First-principles data

formula & space group & case & method & remark & result \\
\hline
CaGa2As2 & R-3m & - & r2SCAN-L & - & atomic volume 22.9 Å^3/atom \\
orthorhombic BaAu$_2$GeTe$_4$ & I222 & - & DFT (LDA) & doubtful: it relaxed to a cell whose proportions differ from the given one's by over 8% & E$_f$ -0.46 eV atom⁻¹ \\
tetragonal CdHgTe$_2$ & P-4m2 & 3/3 SL & DFT (r2SCAN) & doubtful & c-axis phonon thermal conductivity κ$_{ph}$ at T = 300 K 0.924 W/(m K) \\
trigonal CaCo$_2$O$_6$ & P-31m & ε_[11-20] = +2.25%, uniaxial & TM & - & computed band-gap energy 0.00 eV \\
Ba3Sc2Cu2O5Se2 & I4/mmm & - & DFT (r2SCAN) & - & E$_f$ -2.63 eV atom⁻¹ \\
orthorhombic Zr$_2$Co$_2$Ni & Immm & - & EAM (force field) & without LO-TO splitting & top zone-centre optical mode 324 cm-1 \\
tetragonal Cs$_2$ZnCl$_5$ & P4/mmm & - & DFT (r2SCAN) & - & density of states within about 0.4 eV of the Fermi energy 1.192 states/eV per atom; highest phonon frequency at q = 0 for the cell used in the calculation 240.6 cm-1 \\
rhombohedral Zr$_2$CO & R3m & - & HSEsol & - & computed band-gap energy 0.00 eV \\
BaMgHg2Al2 & P-3m1 & - & hybrid DFT (HSE06) & - & E$_f$ -0.30 eV atom⁻¹ \\
cubic NbIrPb & F-43m & - & PBEsol+DMFT & - & largest long-lived d-shell local moment in the paramagnetic state 0.000 μB; largest instantaneous d-shell moment m$_{inst}$ 1.714 μB \\
trigonal CsRbLiAlH$_6$ & P3m1 & - & DFT (PBEsol) & - & E$_f$ -0.32 eV atom⁻¹ \\
orthorhombic BaCaBeSb$_2$ & Cmc2$_1$ & P = 0.5 GPa & r2SCAN+SOC & - & computed direct band gap 0.525 eV \\